Computed values

When a magnesium interstitial defect (Mg_i) in Ge (germanium) (net charge +2 per defect, number density 1 x 10^20/cm^3, scattering by free charge carriers excluded) is calculated with r2SCAN + T-matrix and Boltzmann transport (remark: this method missed its lab check on dopants that give free carriers), the ⟨τph-def⁻¹⟩ at 0.5 THz (IFC perturbation only) is 0.0025 ns⁻¹, the ⟨τph-def⁻¹⟩ at 1 THz (IFC perturbation only) is 0.051 ns⁻¹, the ⟨τph-def⁻¹⟩ at 1.5 THz (IFC perturbation only) is 0.41 ns⁻¹, the ⟨τph-def⁻¹⟩ at 2 THz (IFC perturbation only) is 9.6 ns⁻¹, the ⟨τph-def⁻¹⟩ at 3 THz (IFC perturbation only) is 34 ns⁻¹ and the ⟨τph-def⁻¹⟩ at 4 THz (IFC perturbation only) is 39 ns⁻¹.
We ran r2SCAN-D4//ωB97X-D3(BJ) on the gas-phase dissociation BMe(NH2)2 → BMe(NH2) + NH2 (remark: not checked against measurements) and found that its bond dissociation energy D_0 is 5.12 eV.
When the reaction Si2H6* → SiH3SiH2* + H* on Si-terminated CoSi2(111) precovered with 3.6 CO per nm² (lateral cell area: 1.12 nm²) is calculated with rev-vdW-DF2 (remark: not checked against measurements), the reaction energy with each species adsorbed separately is -0.55 eV.
We ran LAK on r2SCAN geometries on an In atom (bonded to 6 O; 3.31 Å from the defect) at interstitial H (charge -1; as a hydroxyl; nearest metals In at 2.6 Å, In at 2.6 Å, In at 3.2 Å, Ga at 3.2 Å and In at 3.3 Å) in amorphous In-Ga-O with In:Ga = 3:1 (remark: such values missed their lab check, which had only other elements; a learned potential made the glass; it may ionize in a larger cell; metals trap two of the electrons, and in HSE06 such forms are almost never as stable as charge +1) and found that its ¹¹⁵In NMR quadrupolar coupling parameter C_Q is 146 MHz.
When the band of the bend of OH bonded to two In (one mode per cell) at the reacting site before the step O-H* + HfCl4 → O-HfCl3* + HCl on hydroxyl-terminated bixbyite In2O3(111) with 3.4 bridging OH groups per square nanometer (A_cell = 1.8 nm²) is calculated with GGA-PBEsol (remark: not checked against measurements; rough, from few k-points), the infrared intensity per cell, sum of the two in-plane polarizations is 51 km/mol.
When an O atom (bonded to 4 In; 3.86 Å from the defect) at an O vacancy (charge +2; the missing O was bonded to 3 In and 1 Ga; nearest metals In at 2.3 Å, In at 2.3 Å, Ga at 2.5 Å, In at 2.6 Å and In at 3.4 Å) in amorphous In-Ga-Zn oxide (In:Ga:Zn = 5:1:3) is calculated with r2SCAN meta-GGA (remark: such values missed their lab check; a learned potential made the glass), the ¹⁷O C_Q is 2.79 MHz and the EFG tensor asymmetry is 0.65.
We ran r2SCAN meta-GGA on a Si dangling bond (backed by two Si and one O) with added H near the interface of HfO2/nitrided SiO2 on Si(001) (interface 1 (SiO2 on the upper Si(001) face), 0.4 Å into the Si) (remark: one site in one model; a lower structure may be missing; the same calculation in HSE06 missed its lab check) and found that its binding energy with respect to atomic H (positive = exothermic binding), q = 0 → 0 is 3.65 eV, its binding energy relative to an isolated H atom with the Fermi level at the Si valence band maximum (positive = bound) is 3.64 eV, its Eb vs. free H atom (EF at Si midgap, positive if bound) is 3.65 eV and its energy required to remove H as a free atom with EF at the bottom of the Si conduction band is 3.65 eV.
When a native aluminum interstitial (Al_i) in Re2Al (I4/mmm, No. 139) is calculated with GGA-PBEsol (remark: not checked against measurements), the effective defect formation energy in the stoichiometric compound at 300 °C is 7.42 eV.
We ran HSE06 (partly with r2SCAN force constants) + T-matrix and Boltzmann transport on a substitutional nitrogen impurity at the oxygen site (NO) in ZnO (zinc oxide) (net charge -1 per defect, number density 1 x 10^20/cm^3, scattering by free charge carriers excluded) (remark: the same calculation in r2SCAN missed its lab check on dopants that give free carriers; the defect's scattering is probably a little low) and found that its phonon thermal conductivity normal to the c-axis at room temperature is 50.7 W m⁻¹ K⁻¹ and its κL ∥ c at room temperature is 51.9 W m⁻¹ K⁻¹.
We ran ωB97X-D3(BJ) on gaseous Ru(EtCp)(dmpd)⁺ (doublet, cation of: (2,4-dimethylpentadienyl)(ethylcyclopentadienyl)ruthenium (DER)) and found that its shortest distance from the central ruthenium atom to a ligand carbon atom is 2.177 angstrom, its largest Ru–C separation between centre and ligand is 2.233 angstrom and its EtCp-Ru-dmpd angle is 164 degrees.
When an O atom (bonded to 2 Ga and 1 Zn at 1.81 to 1.98 Å) in amorphous InGaZnO4 of low density (4.75 g/cm³) (defect-free, quenched sample 3) is calculated with r2SCAN meta-GGA (remark: such values missed their lab check; a learned potential made the glass), the ¹⁷O C_Q is 5.59 MHz and the EFG tensor asymmetry is 0.62.
We ran rev-vdW-DF2 on Al(N(CH3)2)Cl2(ad) dissociation to AlCl2(ad) + N(CH3)2(ad) over RuAl(100) (Al termination) (remark: this method puts whole depositions too far uphill) and found that its reaction energy with each species adsorbed separately is 1.17 eV.
When the formation of [Al(C2H3O2)3(H2O)3] from [Al(C2H3O2)2(H2O)4]⁺ and C2H3O2⁻ in aqueous solution with loss of H2O (ligand, in any protonation state: acetate) is calculated with r2SCAN-D4/SMD//B3LYP-D4 with 12 explicit outer waters (remark: the same calculation in ωB97M-V/SMD missed its lab check; the method's mean absolute error on like measurements is 1.9 log units), the log10 of the stability constant at 25 °C is 0.0.
When the SiCl(NH3)⁺ + Cl dissociation pathway of isolated SiCl2(NH3)⁺ is calculated with ωB97M-V//ωB97X-D3(BJ) (remark: not checked against measurements), the D(0 K) is 2.70 eV.
We ran HISS on an O vacancy near the interface of amorphous SiO2 on amorphous InGaZnO4 (model 2) (0.5 Å into the amorphous InGaZnO4 from interface 1, at a site bonded to 1 In + 1 Si + 1 Zn) (remark: one site in one model; includes a wider rearrangement of the stack; not converged with the cell's size; a lower structure may be missing; the same calculation in HSE06 missed its lab check) and found that its effective electron correlation energy, U_eff, of the defect in charge state +1 is -0.63 eV.
When RuO4 adsorbed on bare Cu(111) (0.88 nm² cell) is calculated with transition-state theory on r2SCAN+rVV10, the Arrhenius Ea for molecular desorption at 250 °C is 3.55 eV, the log₁₀ of the Arrhenius prefactor for desorption of the intact molecule, in s⁻¹, at 250 °C is 16.9, the log10 of the rate coefficient for molecular desorption in s⁻¹ at 150 °C is -25.5, the log10 of the rate coefficient for molecular desorption in s⁻¹ at 250 °C is -17.4, the log10 of the rate coefficient for molecular desorption in s⁻¹ at 350 °C is -11.9 and the log10 of the rate coefficient for molecular desorption in s⁻¹ at 450 °C is -8.0.
We ran r2SCAN+rVV10 on Al0.67Sc0.33N, layered hexagonal, buckling suppressed by constraint, La dopant on 8.33% of cation sites (pinned to the wurtzite polymorph's (0001) surface mesh, biaxial in-plane strain of 0%, cation disorder from a single Al28Sc16La4N48 SQS) and found that its mean qB(Al) is 2.50 e, its mean qB(Sc) is 1.85 e, its mean qB(La) is 1.73 e and its mean qB(N) is -2.22 e.
We ran r2SCAN meta-GGA on bulk Si (Fd-3m) containing Sb_Si defects at a site fraction of 0.463% (2.3×10²⁰ cm⁻³) (without spin-orbit coupling, periodic arrangement of neutral dopant atoms, undoped bulk r2SCAN cell dimensions) (remark: not checked against measurements) and found that its ratio of free-electron concentration to dopant concentration is 1.
When the reaction RuCp(CO)* → Ru(CO)* + (Cp)* on Ru(0001) is calculated with RPBE//rev-vdW-DF2 (remark: this method puts whole depositions too far uphill), the reaction energy with each species adsorbed separately is 0.52 eV.
When adsorbed CCC on Mo(110) is calculated with r2SCAN+rVV10//rev-vdW-DF2 (remark: the same calculation in rev-vdW-DF2 missed its lab check), the formation energy relative to CH4(g) and H2(g) is 3.59 eV.
When a magnesium interstitial defect (Mg_i) in macedonite (lead titanate) is calculated with HSE06 hybrid DFT (remark: a lower state may be missing; a further charge may be stable; this method missed its lab check), the most positive thermodynamically stable charge state is 2 e and the lowest stable charge state is 0.00 e.
We ran CCSD(T)//ωB97X-D3(BJ) on dissociative ionization of gaseous CN by electron impact to form N⁺ + C + 2 e⁻ (parent molecule: cyano radical) (remark: not checked against measurements) and found that its thermochemical threshold at 0 K is 22.05 eV.
We ran LAK on Heusler LiPd2Ge (r2SCAN-optimized geometry) (remark: the lattice has imaginary phonons at 295 K in one or more functionals) and found that its ρλ at constant λ is 7.81 ×10⁻¹⁶ Ω m².
When one Ru atom on a substrate-free InSe single layer with an isolated Se vacancy in the uppermost Se plane (adatom binding site reached from the lower side) is calculated with r2SCAN+rVV10 (remark: this method missed its lab check), the z − z_mid, with z_mid the mid-plane of the sheet is -4.00 angstrom.
When SiH3I* → SiH2I* + H* on Si-terminated TiSi(210) (b < c < a) is calculated with harmonic transition-state theory on RPBE//rev-vdW-DF2 (remark: it probably has a faster way to split), the log10 of the forward rate constant in s⁻¹ at 200 °C is 11.8, the log10 of the forward rate constant in s⁻¹ at 300 °C is 12.1, the log10 of the forward rate constant in s⁻¹ at 400 °C is 12.3, the log10(k_rev/s⁻¹) at 300 °C, per site at unit coverages is 12.1 and the log₁₀ of the surface reaction probability per collision from the gas phase at 300 °C is 0.0.
When MoF6 adsorbed on bare α-Al2O3(0001) (coverage 0.73 per nm², intact) is calculated with HSE06-D3//r2SCAN+rVV10 (remark: not checked against measurements; partly dissociated, with a bond stretched by over 18%; at best metastable, as a reacted form is lower in r2SCAN+rVV10; a bond of the surface opens), the adsorption energy E_ads (negative = exothermic) is -2.11 eV.
We ran r2SCAN+rVV10 on a shorted MIM capacitor with a wurtzite Al0.67Sc0.33N(0001) dielectric and Mo(110) electrodes (6 cation planes thick, ordered alloy with zigzag chains of the rarer cation, bcc Mo strained to fit the film, abrupt single-domain model, at the interface that the polarization points away from) (remark: not checked against measurements) and found that its N_contacts/A for Sc(film)–Mo(electrode) is 15.7 per nm², its minimum distance between Sc in the film and Mo in the electrode is 2.74 angstrom and its average Sc–Mo contact length (Sc in the film, Mo in the electrode) is 3.28 angstrom.
When P/N co-substituted rutile TiO2 (2 Ti-site P and 2 O-site N per 8 f.u.) (minimum-energy configuration among those examined, no residual stress, sp. gr. C2, rutile parent-cell axes (a ≤ b)) is calculated with DFT-LDA (remark: not checked against measurements; the rutile cell is partly reconstructed), the a-axis lattice constant is 4.572 angstrom, the b-axis length is 4.572 angstrom, the unit-cell edge length c is 2.965 angstrom, the Vf.u. is 30.81 Å^3 and the maximum angular distortion of the unit cell from 90° is 4.0 deg.
We ran r2SCAN-D4//PBE0-D3(BJ) on the gas-phase reaction Hf(MeCp)(NMe2)3 → Hf(MeCp)H(NMe2)2 + MeN=CH2 (remark: not checked against measurements) and found that its enthalpy of reaction at 298 K is 183.8 kJ mol⁻¹.
We ran harmonic transition-state theory on r2SCAN+rVV10//rev-vdW-DF2 on the reaction of adsorbed Al(CH3CH(CH2)CH3)2 with adsorbed ScBr3 to give adsorbed Al(CH3CH(CH2)CH3)2Br and ScBr2 on the Al/Sc-terminated (111) surface of Al3Sc (remark: the same calculation in rev-vdW-DF2 missed its lab check on barriers; no saddle was found on the path) and found that its lg(kf/s⁻¹) at 200 °C, site-normalised, unit coverages is 3.3, its lg(kf/s⁻¹) at 300 °C, site-normalised, unit coverages is 5.2, its lg(kf/s⁻¹) at 400 °C, site-normalised, unit coverages is 6.5 and its log10(k_rev/s⁻¹) at 300 °C, per site at unit coverages is 13.0.
We ran RPBE//rev-vdW-DF2 on the surface reaction ZnCl(ads) → Zn(ads) + Cl(ads) on Co(0001) (remark: this method puts whole depositions too far uphill) and found that its reaction energy with each species adsorbed separately is 0.17 eV.
When acetic acid adsorbed on methylated amorphous SiO2 (a model of SiOCH), with 2.8 Si-CH3 and 1.4 OH per nm² (1.45 nm² cell) is calculated with r2SCAN+rVV10 (remark: a lower, reacted state exists; one patch of a glass that a learned potential made; the slab may have a lower form), the closest O···H contact, O of the molecule to H of the surface is 1.76 angstrom, the closest H···O contact, H of the molecule to O of the surface is 1.98 angstrom and the net molecular charge in the adsorbed state (Bader partitioning) is 0.01 e.